Relaxed structures from a DFT study of these cases:
- an O vacancy with added S near the interface of amorphous HfO2 on amorphous InGaZnO4
- an O vacancy near the interface of amorphous HfO2 on amorphous InGaZnO4

They can include metastable forms and reference structures, such as a clean host or a free molecule. Learned potentials proposed many of the starting structures, and made any amorphous part.

A periodic cell (Ga20Hf40In20O159SZn20), relaxed in HSE06:
260
Lattice="11 0 0 0 11 0 0 0 26.3517" pbc="T T T"
O 7.871 1.05 0.043
O 6.048 8.421 0.119
In 1.704 9.306 0.258
O 5.166 0.088 0.486
O 4.331 5.735 0.468
Ga 0.853 4.321 0.73
O 3.421 8.28 0.696
In 9.525 2.138 0.878
O 10.393 5.612 0.919
Zn 5.224 2.022 1.004
O 0.175 7.976 1.127
O 7.66 9.789 1.517
Zn 6.957 7.463 1.583
O 7.177 5.401 1.678
In 4.836 9.565 1.825
In 1.877 1.032 1.92
In 9.694 9.542 1.868
O 0.733 10.291 1.869
O 0.764 2.837 2.003
O 1.829 5.361 1.993
Zn 7.263 0.596 2.058
O 3.639 2.144 2.21
Ga 8.983 5.507 2.242
In 3.607 6.613 2.239
O 8.761 7.443 2.314
O 6.6 2.415 2.377
Ga 0.62 6.753 2.457
O 9.229 3.666 2.632
O 9.243 0.888 2.656
O 5.346 7.745 2.781
O 3.198 10.433 2.836
Zn 2.934 3.769 2.91
Zn 6.17 4.213 2.905
O 1.947 7.817 3.126
O 5.851 10.841 3.399
O 4.485 4.89 3.477
O 10.444 5.928 3.649
Ga 1.619 9.613 3.574
Zn 4.233 0.926 3.709
Zn 8.141 2.458 3.832
In 0.095 3.852 3.789
O 10.275 9.302 3.929
O 1.213 0.611 4.098
O 7.647 5.998 4.532
In 9.099 7.606 4.517
In 10.183 0.383 4.584
O 1.98 4.019 4.598
In 5.786 7.195 4.746
O 3.677 6.858 4.943
Ga 6.836 10.385 4.853
O 6.773 3.285 5.032
O 7.272 8.654 4.994
O 8.168 0.676 5.237
O 10.206 2.644 5.191
O 3.739 1.7 5.396
O 2.046 9.437 5.429
In 3.617 4.859 5.547
Ga 7.245 4.826 5.891
In 2.012 0.628 6.081
Zn 5.429 2.168 6.056
Ga 2.995 8.035 6.13
O 5.973 0.095 6.334
O 5.627 5.631 6.308
O 9.906 7.511 6.459
O 10.952 10.751 6.483
O 4.737 8.492 6.727
Zn 0.377 8.8 6.749
Ga 10.635 3.057 6.935
Ga 7.728 0.991 7.085
O 0.059 4.769 7.433
O 8.317 4.913 7.394
O 1.808 7.434 7.374
Ga 4.864 10.163 7.476
O 0.998 1.931 7.594
O 3.282 4.535 7.565
Ga 9.755 6.102 7.577
O 6.463 2.265 7.697
Zn 5.542 6.984 7.727
O 3.123 10.729 7.695
O 9.187 2.182 7.756
Zn 1.728 5.624 8.091
O 8.438 10.61 8.074
In 10.387 0.388 8.407
O 7.17 7.312 8.693
O 0.588 9.542 8.825
In 7.8 3.477 8.913
O 5.727 10.433 9.049
Zn 2.014 2.284 9.165
Ga 2.358 10.024 9.249
Ga 4.189 4.563 9.253
O 4.497 6.459 9.263
O 10.236 6.682 9.32
In 7.543 9.219 9.271
Zn 5.49 1.427 9.449
O 3.921 2.723 9.558
O 6.098 4.508 10
O 3.614 8.928 10
O 2.385 5.425 10.114
Ga 10.888 8.342 10.055
O 2.149 0.499 10.271
O 7.178 1.98 10.26
O 10.118 0.915 10.358
In 6.312 6.624 10.544
Ga 3.142 7.163 10.542
O 8.988 3.989 10.609
O 9.265 9.029 10.586
Ga 9.597 5.715 10.772
O 1.348 2.794 10.946
O 1.374 7.915 11.066
O 6.459 8.792 11.08
Ga 4.903 9.884 11.076
O 5.014 0.712 11.29
In 8.368 0.734 11.342
Zn 0.65 0.63 11.55
In 3.368 1.889 11.581
Ga 1.675 4.45 11.637
O 8.156 6.466 11.607
Zn 6.795 3.405 11.672
O 10.966 5.255 11.909
O 4.532 6.764 11.874
O 3.445 3.955 12.195
In 9.864 3.305 12.498
In 8.57 8.476 12.524
O 0.279 9.965 12.553
O 4.23 9.47 12.761
O 7.947 2.227 12.851
Ga 4.453 5.258 12.891
O 8.047 10.539 12.949
Ga 1.048 8.348 12.951
O 10.722 1.567 13.143
O 6.19 4.574 13.145
O 2.584 1.057 13.305
O 1.995 6.718 13.439
O 10.373 7.529 13.374
Zn 5.525 8.316 13.458
O 1.062 3.934 13.6
Zn 7.73 5.838 13.727
O 7.221 7.667 13.832
Zn 10.258 10.73 13.934
O 9.325 4.667 14.019
Hf 0.204 5.782 14.146
Zn 3.292 10.382 14.135
Hf 7.376 0.989 14.539
Hf 1.35 2.122 14.46
O 4.268 5.525 14.728
O 1.877 8.887 14.724
O 5.601 2.229 14.832
Hf 3.017 7.172 15.248
Hf 5.649 4.173 15.347
O 4.715 8.294 15.285
O 8.912 10.881 15.335
O 0.618 0.337 15.494
O 8.309 2.369 15.701
O 6.059 10.879 15.661
O 7.25 5.255 15.828
O 1.634 5.734 15.8
O 2.743 2.615 15.851
O 10.92 2.779 15.86
O 10.185 6.02 15.947
O 3.326 10.823 16.046
Hf 9.255 4.216 16.194
Hf 9.907 1.139 16.542
Hf 4.545 1.372 16.461
Hf 5.857 9.102 16.744
Hf 1.384 9.782 16.671
O 7.624 8.181 16.82
O 5.07 3.625 17.098
O 2.492 7.856 17.129
O 10.906 8.277 17.09
Hf 1.794 3.318 17.542
Hf 0.649 6.413 17.456
O 10.961 4.323 17.612
O 5.272 7.37 17.746
Hf 7.117 6.332 17.767
O 10.518 10.63 17.781
O 5.795 1.274 18.026
O 8.448 4.657 17.955
Hf 9.173 8.864 18.069
O 9.327 1.999 18.27
O 3.377 2.115 18.288
O 2.277 10.213 18.358
O 8.002 10.448 18.519
O 2.157 5.12 18.56
O 5.142 9.789 18.56
O 0.962 2.014 18.741
Hf 3.583 8.443 19.01
Hf 5.142 2.953 19.141
O 8.353 7.242 19.055
Hf 9.922 3.75 19.304
O 10.639 6.045 19.338
Hf 9.708 0.418 19.638
S 5.963 5.272 19.625
O 1.665 7.724 19.643
Hf 2.525 0.772 19.708
Hf 6.343 0.153 19.769
O 10.052 9.061 19.913
O 6.818 2.289 20.141
O 4.528 1.174 20.368
Hf 1.415 5.742 20.381
O 0.554 0.151 20.635
O 8.733 4.697 20.607
O 2.981 9.852 20.612
O 9.745 2.158 20.733
O 4.21 7.549 20.689
O 0.484 4.004 20.752
O 8.156 0.085 20.911
O 4.238 3.731 20.873
Hf 9.279 6.633 20.91
Hf 0.831 9.09 21.011
O 2.282 1.958 21.406
O 5.993 9.877 21.457
Hf 7.388 3.531 21.627
O 0.168 7.028 21.719
Hf 4.597 5.698 21.777
O 7.894 7.786 21.803
Hf 0.397 2.2 21.871
O 2.505 5.887 22.049
Hf 4.172 9.191 22.265
Hf 4.105 2.275 22.36
O 6.487 5.166 22.412
Hf 7.922 9.723 22.378
O 2.076 8.663 22.613
O 10.066 9.503 22.585
O 4.025 0.173 22.856
O 6.132 2.367 22.866
O 8.992 5.73 22.883
O 5.067 7.368 23.117
O 8.634 2.958 23.15
O 4.103 4.246 23.288
O 0.601 0.787 23.465
O 0.365 3.349 23.533
Hf 1.501 6.962 23.487
Hf 7.261 6.712 23.576
O 8.513 0.123 23.992
O 7.274 8.745 24.109
O 3.226 2.049 24.321
Hf 9.672 4.39 24.292
Hf 10.391 10.392 24.367
Hf 7.326 1.959 24.513
O 3.947 9.238 24.523
O 6.108 0.292 24.586
O 0.078 5.997 24.613
O 2.934 6.348 24.719
Hf 4.109 0.204 24.892
O 5.885 5.87 24.937
O 0.609 8.605 24.903
Hf 1.181 2.039 25.014
Hf 3.98 4.358 25.248
O 8.473 6.314 25.291
Hf 4.564 7.416 25.359
O 8.233 3.559 25.546
O 5.54 3.093 25.765
Hf 7.277 10.019 25.786
O 10.775 0.791 25.922
O 10.717 3.341 25.938
Hf 10.135 7.25 25.872
O 9.296 9.233 25.883
O 2.239 3.664 26.024
O 2.358 0.347 26.14
Zn 6.874 4.786 26.221

A periodic cell (Ga20Hf40In20O159SZn20), relaxed in HSE06:
260
Lattice="11 0 0 0 11 0 0 0 26.3517" pbc="T T T"
O 7.875 1.038 0.05
O 6.058 8.402 0.12
In 1.717 9.294 0.264
O 5.182 0.074 0.485
O 4.354 5.717 0.457
Ga 0.865 4.323 0.735
O 3.436 8.268 0.692
In 9.516 2.145 0.884
O 10.395 5.604 0.916
Zn 5.241 2.013 1.006
O 0.188 7.968 1.135
O 7.662 9.777 1.524
Zn 6.973 7.464 1.593
O 7.189 5.398 1.689
In 4.848 9.555 1.827
In 1.887 1.028 1.919
In 9.702 9.54 1.874
O 0.746 10.285 1.872
O 0.797 2.845 2.016
O 1.844 5.367 1.991
Zn 7.274 0.584 2.069
O 3.655 2.137 2.203
Ga 8.997 5.503 2.248
In 3.629 6.599 2.23
O 8.778 7.439 2.315
O 6.62 2.409 2.374
Ga 0.641 6.756 2.468
O 9.245 3.66 2.638
O 9.257 0.88 2.657
O 5.36 7.737 2.783
O 3.213 10.432 2.831
Zn 2.942 3.758 2.909
Zn 6.188 4.202 2.92
O 1.971 7.818 3.128
O 5.863 10.834 3.407
O 4.496 4.88 3.472
Ga 1.639 9.611 3.576
Zn 4.248 0.924 3.706
O 10.461 5.924 3.651
Zn 8.16 2.449 3.839
In 0.111 3.85 3.796
O 10.288 9.299 3.932
O 1.23 0.608 4.098
O 7.67 5.994 4.531
In 9.117 7.603 4.523
In 10.2 0.378 4.59
O 1.996 4.018 4.6
In 5.805 7.191 4.747
O 3.697 6.853 4.944
Ga 6.85 10.381 4.862
O 6.789 3.287 5.025
O 7.289 8.65 4.996
O 8.184 0.673 5.241
O 10.225 2.639 5.196
O 3.761 1.704 5.392
O 2.07 9.437 5.429
In 3.637 4.854 5.544
Ga 7.269 4.823 5.893
In 2.033 0.629 6.079
Zn 5.449 2.165 6.061
Ga 3.016 8.033 6.129
O 5.992 0.091 6.346
O 5.651 5.629 6.306
O 9.926 7.509 6.462
O 10.974 10.746 6.485
O 4.76 8.489 6.728
Zn 0.397 8.795 6.756
Ga 10.66 3.055 6.939
Ga 7.75 0.988 7.092
O 0.082 4.768 7.435
O 8.345 4.908 7.392
O 1.828 7.431 7.371
Ga 4.88 10.156 7.484
O 1.023 1.927 7.595
O 3.306 4.532 7.561
Ga 9.779 6.102 7.586
O 6.491 2.269 7.695
Zn 5.569 6.983 7.726
O 3.144 10.736 7.689
O 9.213 2.175 7.756
Zn 1.753 5.621 8.091
O 8.46 10.606 8.082
In 10.41 0.386 8.409
O 7.208 7.302 8.683
O 0.603 9.536 8.828
In 7.84 3.478 8.92
O 5.751 10.431 9.056
Zn 2.046 2.267 9.167
Ga 4.213 4.554 9.25
Ga 2.373 10.014 9.236
O 4.542 6.44 9.263
O 10.274 6.687 9.325
In 7.579 9.205 9.278
Zn 5.527 1.444 9.441
O 3.948 2.718 9.552
O 3.648 8.906 9.922
O 6.138 4.488 10.002
O 2.419 5.424 10.104
Ga 10.921 8.343 10.079
O 2.19 0.483 10.273
O 7.227 1.969 10.252
O 10.158 0.903 10.363
In 6.357 6.599 10.533
Ga 3.176 7.167 10.53
O 9.066 3.983 10.587
O 9.29 9.022 10.605
Ga 9.652 5.711 10.778
O 1.381 2.778 10.948
Ga 4.923 9.9 11.004
O 1.419 7.916 11.076
O 6.47 8.775 11.067
O 5.067 0.728 11.278
In 8.403 0.714 11.339
Zn 0.691 0.616 11.554
In 3.404 1.871 11.592
Ga 1.717 4.436 11.626
O 8.199 6.451 11.605
Zn 6.8 3.365 11.682
O 0.028 5.258 11.909
O 4.569 6.759 11.867
O 3.485 3.951 12.171
In 9.907 3.288 12.477
In 8.597 8.457 12.549
O 4.181 9.468 12.645
O 0.319 9.957 12.558
O 7.986 2.211 12.841
Ga 4.474 5.254 12.89
O 8.077 10.523 12.948
Ga 1.1 8.349 12.973
O 10.77 1.562 13.144
O 6.209 4.56 13.132
O 2.645 1.047 13.327
Zn 5.495 8.273 13.301
O 10.414 7.52 13.365
O 2.055 6.729 13.478
O 1.123 3.93 13.609
Zn 7.76 5.819 13.705
O 7.193 7.647 13.806
Zn 10.291 10.726 13.931
O 9.387 4.656 13.99
Hf 0.264 5.78 14.143
Zn 3.377 10.321 14.146
Hf 7.401 0.965 14.532
Hf 1.402 2.112 14.463
O 4.298 5.528 14.719
O 5.636 2.232 14.811
O 1.873 8.868 14.768
O 4.638 8.454 15.103
Hf 5.683 4.177 15.341
Hf 3.083 7.178 15.305
O 8.943 10.866 15.333
O 0.634 0.336 15.494
O 6.075 10.869 15.641
O 8.347 2.347 15.691
O 7.344 5.194 15.752
O 1.674 5.738 15.841
O 2.776 2.634 15.861
O 10.962 2.769 15.865
O 10.21 6.027 15.926
O 3.319 10.848 16.044
Hf 9.303 4.191 16.148
Hf 4.578 1.367 16.442
Hf 9.928 1.134 16.539
Hf 5.858 8.997 16.643
Hf 1.408 9.804 16.663
O 7.71 8.233 16.801
O 5.141 3.552 17.08
O 10.929 8.297 17.109
O 5.43 7.084 17.162
O 2.553 7.923 17.184
Hf 1.816 3.367 17.537
Hf 0.633 6.419 17.452
O 10.975 4.342 17.595
Hf 7.215 6.31 17.661
O 10.531 10.654 17.805
O 8.481 4.623 17.909
O 5.743 1.19 18.056
Hf 9.188 8.897 18.078
O 9.342 2.007 18.267
O 3.372 2.175 18.316
O 2.274 10.307 18.374
O 5.185 9.569 18.501
O 2.143 5.164 18.58
O 8.013 10.485 18.554
O 0.959 2.107 18.784
O 8.366 7.266 19.044
Hf 5.164 2.961 19.137
Hf 3.416 8.6 19.112
Hf 9.931 3.76 19.283
O 10.623 6.05 19.33
S 5.876 5.354 19.497
Hf 9.672 0.45 19.653
Hf 2.493 0.864 19.728
O 1.578 7.787 19.7
Hf 6.338 0.119 19.77
O 10.02 9.118 19.95
O 6.825 2.288 20.135
O 4.517 1.171 20.378
Hf 1.391 5.778 20.394
O 8.684 4.704 20.548
O 0.516 0.214 20.665
O 4.164 7.61 20.704
O 2.932 9.922 20.653
O 9.695 2.203 20.752
O 0.45 4.046 20.784
O 8.127 0.108 20.948
O 4.279 3.732 20.864
Hf 9.256 6.616 20.885
Hf 0.733 9.147 21.101
O 2.269 2.014 21.441
O 5.983 9.861 21.462
Hf 7.443 3.495 21.639
Hf 4.61 5.701 21.733
O 0.129 7.025 21.746
O 7.909 7.785 21.815
Hf 0.369 2.234 21.884
O 2.51 5.894 22.042
O 6.498 5.157 22.349
Hf 4.16 9.181 22.291
Hf 4.12 2.281 22.358
Hf 7.911 9.719 22.392
O 2.066 8.664 22.635
O 10.09 9.515 22.597
O 4.02 0.178 22.867
O 6.147 2.369 22.871
O 8.974 5.672 22.869
O 5.079 7.353 23.108
O 8.65 2.93 23.189
O 4.115 4.255 23.267
O 0.591 0.801 23.475
Hf 1.503 6.951 23.487
O 0.371 3.364 23.554
Hf 7.261 6.688 23.56
O 8.515 0.099 24.008
O 7.274 8.727 24.114
O 3.248 2.067 24.336
Hf 9.671 4.397 24.319
Hf 10.393 10.402 24.4
Hf 7.315 1.963 24.539
O 3.967 9.231 24.523
O 6.114 0.284 24.583
O 0.079 5.998 24.62
O 2.941 6.342 24.719
Hf 4.116 0.205 24.895
O 5.894 5.842 24.918
O 0.607 8.606 24.917
Hf 1.189 2.044 25.019
Hf 3.99 4.34 25.227
O 8.485 6.301 25.276
Hf 4.578 7.399 25.353
O 8.239 3.556 25.579
O 5.557 3.071 25.752
Hf 7.276 10.008 25.791
O 10.784 0.79 25.938
Hf 10.139 7.248 25.882
O 9.297 9.227 25.899
O 10.726 3.33 25.954
O 2.244 3.672 26.021
O 2.366 0.341 26.137
Zn 6.874 4.79 26.234

A periodic cell (Ga20Hf40In20O160Zn20), relaxed in r2SCAN:
260
Lattice="11 0 0 0 11 0 0 0 26.3517" pbc="T T T"
O 6.103 8.306 0.024
O 7.88 0.903 0.088
In 1.722 9.235 0.292
O 4.414 5.683 0.41
O 5.109 0.088 0.556
O 3.48 8.235 0.686
Ga 0.85 4.259 0.795
O 10.331 5.489 0.842
In 9.445 2.11 0.945
Zn 5.22 2.017 1.084
O 0.209 7.879 1.121
O 7.61 9.682 1.509
O 7.175 5.39 1.647
Zn 6.974 7.477 1.598
In 9.702 9.53 1.869
In 4.812 9.551 1.884
O 0.78 10.212 1.926
In 1.893 0.976 2.012
O 1.834 5.359 1.992
Zn 7.253 0.523 2.059
O 0.824 2.829 2.116
Ga 8.979 5.465 2.223
In 3.644 6.559 2.183
O 3.653 2.109 2.273
O 8.795 7.413 2.28
O 6.659 2.4 2.404
Ga 0.674 6.761 2.52
O 9.274 0.736 2.597
O 9.204 3.617 2.682
O 5.352 7.717 2.788
Zn 2.881 3.721 2.942
Zn 6.184 4.22 2.903
O 3.222 10.396 3.006
O 2.021 7.813 3.125
O 4.472 4.872 3.437
O 5.857 10.847 3.402
O 10.445 5.917 3.628
Ga 1.621 9.558 3.695
Zn 4.276 0.941 3.795
Zn 8.052 2.489 3.944
In 0.07 3.866 3.856
O 10.281 9.298 3.977
O 1.226 0.583 4.146
O 7.621 5.985 4.483
In 9.055 7.594 4.478
In 10.144 0.424 4.563
O 1.962 3.98 4.648
In 5.702 7.245 4.8
Ga 6.814 10.399 4.883
O 3.584 6.788 5.043
O 7.252 8.664 4.991
O 6.676 3.33 5.106
O 8.114 0.739 5.209
O 10.116 2.635 5.196
O 3.746 1.899 5.375
In 3.709 4.753 5.52
O 1.826 9.216 5.58
Ga 7.24 4.877 5.912
In 1.949 0.946 6.1
Zn 5.381 2.209 6.233
O 5.926 0.122 6.338
Ga 2.922 7.927 6.291
O 5.662 5.739 6.359
O 9.948 7.563 6.391
O 10.905 0.028 6.505
Zn 0.108 9.087 6.589
O 4.688 8.535 6.701
Ga 10.504 3.079 6.948
Ga 7.7 0.968 7.111
O 0.058 4.807 7.166
O 8.351 4.933 7.372
O 3.397 4.331 7.516
Ga 9.767 6.129 7.482
Ga 4.808 10.194 7.498
O 3.091 10.931 7.553
O 0.955 2.108 7.685
O 6.459 2.208 7.819
O 9.119 2.205 7.814
Zn 5.68 7.127 7.758
O 2.083 7.219 7.797
Zn 1.727 5.241 7.968
O 8.47 10.565 8.003
In 10.286 0.507 8.561
O 0.503 9.624 8.672
O 7.186 7.564 8.829
In 7.747 3.501 9.032
Ga 2.25 10.219 9.046
O 5.638 10.489 9.081
Zn 2.06 2.407 9.201
Ga 4.287 4.548 9.21
O 4.527 6.532 9.212
O 10.317 6.659 9.172
Zn 5.554 1.427 9.603
O 3.957 2.693 9.626
Ga 2.847 7.229 9.58
O 3.523 9.031 9.566
In 7.53 9.456 9.579
O 6.119 4.632 9.682
O 2.471 5.287 9.925
Ga 10.917 8.301 9.864
O 2.048 0.572 10.224
O 9.361 3.993 10.275
O 7.17 2.108 10.543
In 6.305 6.596 10.536
O 10.072 1.104 10.596
Ga 9.785 5.716 10.67
O 1.45 7.82 10.74
O 9.444 8.936 10.675
Ga 4.605 9.816 10.941
O 1.406 2.92 11.027
O 6.107 8.728 11.329
O 4.927 0.579 11.388
In 8.153 0.336 11.495
O 8.288 6.398 11.505
Zn 0.613 0.397 11.556
In 3.363 1.88 11.631
Ga 1.974 4.615 11.66
In 10.39 3.039 11.844
O 0.178 5.283 11.794
Zn 6.666 2.755 12.23
O 3.666 3.932 12.187
O 5.038 6.423 12.187
O 3.473 9.214 12.402
Ga 1.636 8.347 12.581
In 8.89 8.277 12.604
O 0.732 9.937 12.685
Zn 5.236 8.114 13.023
O 10.915 1.564 13.245
Ga 4.712 4.985 13.233
Zn 7.812 5.452 13.203
O 10.719 7.531 13.185
O 7.578 1.409 13.253
O 6.377 4.215 13.281
O 2.179 6.712 13.375
O 2.84 1.137 13.5
O 8.78 10.152 13.499
O 1.39 4.081 13.573
O 9.522 4.408 13.676
O 7.571 7.299 13.947
Hf 0.257 5.813 13.981
Zn 3.233 10.288 14.063
Zn 10.674 10.602 14.127
Hf 1.484 2.29 14.443
O 4.606 8.459 14.765
Hf 7.827 0.362 14.928
O 1.893 8.9 14.906
O 4.229 5.524 14.958
Hf 2.968 7.184 15.273
O 5.978 0.103 15.638
O 9.786 6.183 15.552
O 0.938 0.509 15.656
Hf 9.097 4.022 15.661
O 8.666 2.072 15.768
O 7.392 5.056 15.792
O 2.88 2.606 15.907
O 0.177 3.132 15.914
O 1.329 6.052 15.865
Hf 7.771 7.093 15.931
O 5.555 3.04 16.015
O 9.508 10.697 15.96
O 3.59 10.621 16.102
O 7.523 9.116 16.249
Hf 4.574 1.417 16.543
Hf 5.437 4.928 16.543
Hf 5.376 9.206 16.506
O 5.895 7.069 16.632
Hf 1.59 9.863 16.707
Hf 10.386 1.429 16.867
O 3.262 8.122 17.143
O 0.093 8.403 17.088
Hf 10.851 6.383 17.372
Hf 2.159 3.55 17.535
O 9.7 4.572 17.515
Hf 9.262 9.394 17.663
O 3.984 4.47 17.892
O 8.733 7.335 17.851
O 10.782 10.827 18.062
O 5.74 1.294 18.171
O 3.365 2.078 18.402
O 6.563 4.506 18.38
O 1.284 5.205 18.426
O 9.286 1.991 18.475
O 0.781 2.41 18.476
O 5.259 9.573 18.532
O 2.395 10.343 18.454
O 8.014 10.623 18.643
O 6.485 5.773 19.127
Hf 5.198 3.042 19.215
Hf 3.52 8.595 19.178
Hf 10.163 3.684 19.321
O 10.278 6.16 19.466
O 1.601 7.866 19.722
Hf 9.664 0.449 19.826
Hf 8.29 6.468 19.821
O 9.909 9.226 19.821
Hf 6.383 0.184 19.864
Hf 2.626 0.761 19.895
O 8.539 4.535 20.243
O 6.825 2.337 20.297
O 4.577 1.246 20.511
Hf 1.109 5.963 20.456
O 4.274 7.358 20.549
O 0.608 0.241 20.733
O 3.248 9.968 20.685
O 4.362 3.886 20.797
O 9.739 2.247 20.915
O 0.505 4.047 20.855
O 8.112 0.137 21.106
Hf 0.535 9.056 21.082
O 6.028 9.763 21.446
O 2.346 2.084 21.487
O 7.939 7.539 21.51
Hf 7.731 3.425 21.799
Hf 4.501 5.711 21.782
O 0.165 7.12 21.841
Hf 0.445 2.243 22.017
O 6.458 5.153 22.008
O 2.43 5.888 21.994
Hf 7.98 9.476 22.276
Hf 4.211 2.309 22.413
Hf 4.195 9.241 22.386
O 2.127 8.719 22.569
O 10.083 9.476 22.56
O 4.114 0.216 22.927
O 8.735 5.062 22.892
O 6.248 2.453 22.988
O 5.043 7.342 23.101
O 4.085 4.229 23.272
O 8.872 2.587 23.371
Hf 7.295 6.469 23.42
O 0.645 0.74 23.527
Hf 1.51 7.008 23.468
O 0.493 3.336 23.675
O 7.388 8.523 23.971
O 8.5 10.913 24.049
O 3.299 2.06 24.391
Hf 9.707 4.277 24.445
Hf 10.405 10.344 24.417
O 6.135 0.169 24.629
Hf 7.407 1.808 24.584
O 0.085 5.948 24.559
O 3.967 9.227 24.564
O 2.951 6.297 24.703
O 5.933 5.738 24.796
O 0.627 8.566 24.898
Hf 4.146 0.199 24.987
Hf 1.218 1.938 25.117
O 8.537 6.197 25.159
Hf 3.948 4.271 25.25
Hf 4.615 7.332 25.298
O 8.231 3.448 25.685
Hf 7.337 9.863 25.74
O 5.515 3.054 25.837
Hf 10.149 7.155 25.857
O 9.319 9.124 25.91
O 10.775 0.652 25.966
O 10.754 3.173 26.046
O 2.248 3.606 26.108
O 2.37 0.316 26.192
Zn 6.817 4.709 26.22
